Calculated properties

At the PBEsol + Boltzmann transport level, bcc W(110) with a single Cl adatom per supercell (in-plane cell area 114 Å²) (remark: the same calculation in r2SCAN missed its lab check) shows a 1 − p, with p the Fuchs specularity parameter (0 for specular reflection) of 0.198, a current-direction-averaged slope of film resistivity versus inverse thickness per surface, thick-film limit of 2.66 μΩ cm nm, a resistivity increase due to surface scattering times film thickness, per surface, for thick films carrying current along [001] of 2.72 μΩ cm nm, a resistivity increase due to surface scattering times film thickness, per surface, for thick films carrying current along [1-10] of 2.61 μΩ cm nm, a diffuse scattering cross section per defect of 15.7 Å² and a ρt (defective) − ρt (clean), scaled to an areal defect density of 1 nm⁻² of 2.11 μΩ cm nm.
At the PBEsol level, the Al adatom on Au-terminated fluorite AuAl2(100) (bulk-terminated, minimum-surface-energy termination) (remark: not checked against measurements; its lowest form is 2 × Al vacancy plus 3 × Al adatom; this ideal face wouldn't be stable in equilibrium) shows an effective formation energy at 300 °C relative to the stoichiometric bulk crystal of -1.26 eV.
At the harmonic transition-state theory on rev-vdW-DF2 level, cleavage of hydrogen from surface-bound CH3CH2CH2, with CH3CHCH2 and H both staying adsorbed, on Al3Ti(110) terminated by aluminum (remark: this method missed its lab check on barriers) shows a 200 °C forward rate constant, log10(k/s⁻¹) of 2.8, a 300 °C forward rate constant, log10(k/s⁻¹) of 4.5, a 400 °C forward rate constant, log10(k/s⁻¹) of 5.8 and a base-10 logarithm of the per-site reverse rate constant in s⁻¹ at 300 °C and unit coverages of 8.8.
At the PBEsol on HSE06 geometries level, an O vacancy (charge 0; 0.7 Å into the amorphous SiO2 from the interface; nearest its centre are O at 2.1 Å, O at 2.5 Å and Hf at 2.5 Å) in a stack of o-Hf0.5Zr0.5O2(100)/a-SiO2 heterostructure (remark: atoms' shifts narrowly missed their lab check; one small model of the interface; the alloy is an ordered stand-in; atoms move off their sites) shows a defect-induced initial-state O 1s core-level shift for one atom 2.1 Å from the defect center of 0.22 eV, a defect-induced initial-state O 1s core-level shift for one atom 2.5 Å from the defect center of 0.00 eV, a defect-induced initial-state Hf 4f core-level shift for one atom 2.5 Å from the defect center of -0.20 eV, a defect-induced initial-state O 1s core-level shift for one atom 2.6 Å from the defect center of 0.08 eV, a defect-induced initial-state O 1s core-level shift for one atom 2.7 Å from the defect center of -0.18 eV and a defect-induced initial-state O 1s core-level shift for one atom 2.9 Å from the defect center of -0.18 eV.
According to rev-vdW-DF2//r2SCAN+rVV10, the reaction N-H* + Ru(C6H6)(chd) → N-Ru(C6H6)(chd·H)* (Ru(C6H6)(chd) = (benzene)(1,3-cyclohexadiene)ruthenium) on amorphous Si3N4 with surface densities of 4.3 NH2 and 4.3 NH per nm² (1.16 nm² surface unit cell) (remark: r2SCAN+rVV10 missed its lab check on barriers; a lower path may exist; its edge-sharing tetrahedra may be unusually reactive; one patch of a glass that a learned potential made; other bonds change too; the slab has a lower form) has a surface reaction barrier starting from the adsorbed state of 1.74 eV and a transition-state energy relative to the separated reactants of 0.94 eV.
At the PBE0-D3(BJ)//ωB97X-D3(BJ) level, the gas-phase dissociative ionization e⁻ + Mo(NtBu)(NMe2)2 → Mo(NMe2)2 + NtBu⁺ (rearranged) + 2 e⁻ (remark: not checked against measurements; a ground state's spin is unsure) shows a reaction threshold energy from thermochemistry at 0 K of 10.26 eV.
According to a mean-field microkinetic model on r2SCAN+rVV10//rev-vdW-DF2 (worse than guessing on published processes), thermal ALD of Ir on Ir(111) from Ir(CH2CHCHCH2)Cp, then CH3CH2I, then H2 (doses: 10 Pa for 2 s then 100 Pa for 10 s then 100 Pa for 10 s, with 5 s purges) (remark: this model missed its lab check; the model has no sink for the precursor's carbon, so any that stays limits growth) has a minimum ALD-window substrate temperature (50–400 °C scanned) of 250 °C.
At the HSE06 (partly with r2SCAN force constants) + T-matrix and Boltzmann transport level, Sr incorporated on the In sublattice (SrIn) in bixbyite diindium trioxide (In site with S6 symmetry, charge state -1, free-carrier scattering neglected, defect concentration 1 × 10²⁰ cm⁻³) (remark: the same calculation in r2SCAN missed its lab check on dopants that give free carriers; the defect's scattering is probably a little low) shows a relative lowering of the 300 K lattice thermal conductivity of 7.6 % and an additional thermal resistivity at 300 K of 6.5 m K/kW.
At the rev-vdW-DF2//r2SCAN+rVV10 level, the reaction SiH2Cl2(g) → SiH2Cl* + Cl* (dissociative adsorption) at two neighbouring atoms of a step's edge (bare Si and bare Si) on otherwise H-covered Si(001)-2×1 with unrebonded SB steps (4.73 nm² cell) (remark: not checked against measurements) shows an adsorption energy before reaction (negative if bound) of -0.35 eV and a reaction energy ΔE, separated reactants → product of -2.33 eV.
According to PBEsol, the band of the bend of NH bonded to C and Hf (mixed with the bend of CH bonded to two C; C-C stretch of CH bonded to two C; the higher in wavenumber of 2 such; one mode per cell) at the reacting site after the step OH* + aniline → NHPh* + H2O on hydroxylated monoclinic HfO2(-111), with 2.3 terminal OH and 2.3 bridging OH per nm² (1.3 nm² cell) (remark: not checked against measurements; the product may have lower forms) has an integrated IR absorption intensity per cell, polarised along the surface normal of 18 km/mol.
At the ωB97M-V/SMD//B3LYP-D4 with no outer waters and a literature proton hydration energy level, the aqueous half-reaction [MoO2(OH)(H2O)3]⁺ + e⁻ ⇌ [MoO(OH)3(H2O)] + H2O (remark: this method missed its lab check; the method's mean absolute error on like measurements is 0.49 V) shows a standard redox potential (vs. SHE) of 0.59 V.
According to rev-vdW-DF2, F substituting for one Mo atom at a depth of 4.6 Å in Si-terminated hexagonal MoSi2(10-11) (structural relaxation displaces fluorine from the site) has a height h of F above the top atoms of the bare surface of -3.82 angstrom, a shift of F from its lattice site of 1.05 angstrom, a shortest F–Si distance of 1.77 angstrom, a Bader charge on F of -0.93 e and a maximum atomic displacement d_max in the host of 0.43 angstrom.
According to r2SCAN+rVV10, a free-standing (001) film of 6 cation layers cut from tetragonal (P42/nmc) ZrO2 (indexed on a 3.6 × 3.6 × 5.2 Å cell, with 1 HF taken up on each face per 26 Å² cell) (remark: not checked against measurements; the film left that phase as it relaxed, and what it became depends on the search) has a mean d(M–OH) for surface OH bonded to 2 cations of 2.18 angstrom and a mean net Bader charge of OH bridging 2 cations at the surface of -0.69 e.
According to RPBE//rev-vdW-DF2, the reaction Ni(CH2CHCH2)Cp(g) + SiH3CH3(g) → NiSi(s) + 9/5 CpH(g) + 13/5 H2(g) (remark: this method missed its lab check, putting depositions too far uphill) has a ZPE-uncorrected reaction energy (electronic energies only) of -0.19 eV, a Gibbs reaction energy at 200 °C, all gases at 1 bar each of -1.72 eV, a Gibbs reaction energy at 300 °C, all gases at 1 bar each of -1.98 eV and a Gibbs reaction energy at 400 °C, all gases at 1 bar each of -2.24 eV.
At the LAK on r2SCAN geometries level, a Zn atom (neighbours O at 1.93, 1.97, 2.07 and 2.07 Å; nearest metal Ga at 2.87 Å; 1.84 Å from the defect) at an O vacancy (charge +1; the missing O was bonded to 2 Ga and 1 Zn; nearest metals Zn at 1.8 Å, Ga at 1.9 Å, Ga at 2.3 Å, Zn at 2.8 Å and Ga at 3.4 Å) in amorphous Ga-Zn oxide (Ga:Zn = 1:2) (remark: a learned potential made the glass; it may ionize in a larger cell; this form is never the stable one in HSE06) shows a l = 0 component of the spin population in the atom's PAW augmentation sphere of 0.007 electrons, a p-orbital spin population in the atom's PAW sphere of 0.005 electrons and an atomic d spin population ρ_d within the PAW radius of 0.009 electrons.
According to transition-state theory on PBE0-D3(BJ), the gas-phase reaction SnF4 + NH3 → SnF3(NH2) + HF (remark: not checked against measurements; the saddle lies below the separated products; the reactants first form a complex; the barrier from the reactants' complex may be much higher) has a lg(k′/s⁻¹) at 200 °C and 100 Pa coreactant partial pressure, pseudo-first-order of 4.1, a lg(k′/s⁻¹) at 300 °C and 100 Pa coreactant partial pressure, pseudo-first-order of 3.9 and a lg(k′/s⁻¹) at 400 °C and 100 Pa coreactant partial pressure, pseudo-first-order of 3.7.
According to r2SCAN+rVV10, the reaction Mg-O + H2O → Mg-OH + H-O of one molecule with one Mg-O bond in amorphous CaMgSi2O6 (at one 2.01 Å bond picked as typical, with the attacked Mg bonded to 6 O, and the leaving O to 1 Si, 2 Mg and 1 Ca at angles of 100°, 110° and 126° to the bond) (remark: this method missed its lab check on reaction energies; a learned potential made the glass; other bonds change too; the search is unsure in glasses with a metal; the attacked bond doesn't fully break) has an energy of the product minus that of the free molecule plus the empty glass of 0.69 eV.
According to PBEsol on r2SCAN+rVV10 geometries, a shorted capacitor of tetragonal (P4mm) BaTiO3 (001) between Al(001) electrodes (16 cation planes thick, ending in TiO2 below and BaO above, fcc Al strained to fit the film, abrupt single-domain model, polarized away from the top interface) (remark: the same calculation in HSE06 missed its lab check; an electrode reconstructed; carriers spilled into the film in r2SCAN+rVV10, so barriers and fields reflect a pinned band edge, not the interface) has an electron barrier Φ_e at the interface with negative bound polarization charge of -0.44 eV, an electron SBH at the interface on the head side of the polarization vector of -0.14 eV, a hole barrier height for polarization directed away from the interface of 2.25 eV and a Φ_p (P pointing toward the interface) of 1.96 eV.
According to LDA, perovskite SrTiO3 with 1 Mg for Ti and 2 La for Sr in 8 formula units (lowest arrangement found, stress-free, space group P1, pseudocubic axes a ≤ b ≤ c) (remark: the same calculation in r2SCAN+rVV10 missed its lab check; functionals disagree on how polar it is; the cell is polar, so this may be a frozen ferroelectric's response; omits the quantum motion that keeps real SrTiO3 non-polar) has a soft-mode frequency ω_s in the a direction of 81 cm⁻¹, a wavenumber of the soft transverse optical phonon polarised along b of 110 cm⁻¹, a soft-mode frequency along the c axis of 35 cm⁻¹, a soft-mode fraction of the ionic dielectric constant along a of 0.55, a relative weight of the soft mode in the phonon part of the permittivity (E ∥ b) of 0.30 and a soft-mode fraction of the ionic dielectric constant along c of 0.12.
According to r2SCAN, the hcp Ru(0001) / fcc Al(111) junction (listed from the bottom up, strained by up to 2.2%, close-packed rows parallel) (remark: an idealized interface) has an interfacial separation between the underlying Ru and the overlying Al of 2.03 angstrom and a Ru–Al distance of closest approach at the interface with Al on top of Ru of 2.58 angstrom.
At the DD-r2SCAN level, a vacancy of O next to a vacancy of O in InGaZnO4 (P2/m) (with its cations ordered, on the O site with 2 Ga + 2 Zn neighbours at a mean 1.99 Å and the O site with 2 Ga + 2 Zn neighbours at a mean 1.99 Å, net spin 1 μB at charge +1 and 0 μB at charge 0, in a metastable form at charge +1) (remark: one charge is never the lowest (negative U)) shows a ΔQ (+1/0) of 6.35 amu^½ Å and a largest single-atom relaxation between charge states +1 and 0 of 0.28 angstrom.
At the r2SCAN with HSE06 band edges + a polaron self-interaction correction level, Na incorporated on the Y sublattice (NaY) in bixbyite yttrium sesquioxide (8a site, 6-fold coordinated by O, average neighbour distance 2.28 Å, at the chemical potentials giving the lowest formation energy, μ_Na = -1.98 eV and μ_Y = -8.04 eV referenced to the elements) (remark: not checked against measurements) shows a formation energy E_f of the defect with charge -1 for a Fermi level at the top of the valence band of 4.54 eV.
According to r2SCAN+rVV10, a full inhibitor layer of butylphosphonic acid (bound by BuPO3H2 → PC4H10O3* + H*) on AlN(0001), with NH2 on three in four of the top Al atoms and NH3 on the rest (1.00 nm² cell, 4.0 molecules per nm²) (remark: some protons have moved; the polar slab has an unscreened field; this layer may not form) has a mean Bader charge summed over the atoms of a molecule's largest adsorbed fragment of -0.61 e and a shift in the slab cell's dipole moment on inhibitor coverage, relative to the uninhibited surface (positive end towards vacuum counted as positive) of -1.08 e Å.
According to ωB97X-D3(BJ), gaseous MoSF4 (name: tetrafluorosulfidomolybdenum) has a Hirshfeld partial charge on molybdenum of 0.95 e, a Hirshfeld partial charge on sulfur of -0.06 e and a Hirshfeld net atomic charge on each fluorine of -0.22 e.
According to r2SCAN-D4//PBE0-D3(BJ), the gas-phase reaction [CuBr]2 → 2 CuBr (remark: not checked against measurements) has a ΔH_diss(298 K) of 235.1 kJ/mol.
At the ωB97M-V/SMD//B3LYP-D4 level, the second intermediate in the aqueous cleavage of the Si-N bond of Si(NH2)2F-NHSiH3 (a cluster model of silicon nitride) by HO2⁻ (keeping its O-O bond) (3 further explicit waters, etchant at 1 mol/L, associative path; at this point: adduct) shows a Wiberg index of the scissile Si–N bond to the leaving group of 0.40, a net atomic charge of the silicon centre from intrinsic atomic orbitals of 1.79 e, a q_IAO(leaving N) of -0.98 e and a Wiberg bond index (WBI) for the new Si-O bond of 0.68.
According to scalar-relativistic r2SCAN, an isolated neutral Cl–Ag atom pair (lowest electronic state found, positive when Ag carries the partial positive charge) has a dipole moment at a separation of 1.2 Å of 2.03 D, a dipole moment at a separation of 1.3 Å of 2.36 D, a dipole moment at a separation of 1.4 Å of 2.67 D, a dipole moment at a separation of 1.5 Å of 2.97 D, a dipole moment at a separation of 1.6 Å of 3.28 D and a dipole moment at a separation of 1.8 Å of 3.88 D.
According to r2SCAN-D4//PBE0-D3(BJ), the gas-phase reaction AlMe2(OAc) → AlMe2 + OAc (remark: not checked against measurements) has a bond dissociation enthalpy (BDE) at 298 K of 546.1 kJ/mol.
According to scalar-relativistic MP2, a free pair of neutral manganese atoms (lowest-lying state found, measured from the free-atom dissociation limit) (remark: not checked against measurements; less sure, as one determinant describes the pair poorly) has an interatomic potential at 1.8 Å of 3.006 eV, an interatomic potential at 2 Å of 2.707 eV and an interatomic potential at 2.4 Å of 1.365 eV.
At the HSE06 level, P on As's site in free-standing monolayer arsenene (buckled honeycomb) (remark: such sites, shapes and spins missed their lab check) shows a spin magnetic moment per supercell, charge state 0 of 0.0 μ_B, a shortest P–As bond length, charge state 0 of 2.37 angstrom and a Bader charge of the P atom in charge state 0 of -0.24 e.
According to HSE06 (partly with r2SCAN force constants) + T-matrix and Boltzmann transport, Si incorporated on the Ge sublattice (SiGe) in rutile germanium(IV) oxide (#136) (neutral point defects, number density 1·10²⁰ cm⁻³) (remark: the same calculation in r2SCAN missed its lab check) has a mean phonon-defect scattering rate at 1.5 THz (mass perturbation only) of 0.056 ns⁻¹, a mean phonon-defect scattering rate at 2 THz (mass perturbation only) of 0.17 ns⁻¹, a mean phonon-defect scattering rate at 3 THz (mass perturbation only) of 0.91 ns⁻¹, a mean phonon-defect scattering rate at 4 THz (mass perturbation only) of 3.7 ns⁻¹, a mean phonon-defect scattering rate at 6 THz (mass perturbation only) of 28 ns⁻¹ and a mean phonon-defect scattering rate at 8 THz (mass perturbation only) of 54 ns⁻¹.
According to LDA, wurtzite GaN alloyed with Li and Hf at 8.33% and 16.7% of the cation sites, respectively (0 GPa, Ga36Hf8Li4N48 quasirandom supercell, single configuration) (remark: not checked against measurements) has a thickness-mode electromechanical coupling coefficient kt² of 9.0 %.